DFT results

A Rh interstitial defect in diamond cubic Si (charge 0, spin 1/2, about C2v symmetry, nucleus: Si with 4 Si at 2.34 to 2.36 Å, 4.84 Å from the atom with the most spin, mean of 2 alike) was studied in HSE06 (remark: sensitive to the k-mesh), where its net spin on the atom (in its Voronoi cell) equals -0.001 electrons, its net s spin on the atom (in its PAW sphere) equals -0.001 electrons and its net p spin on the atom (in its PAW sphere) equals -0.001 electrons.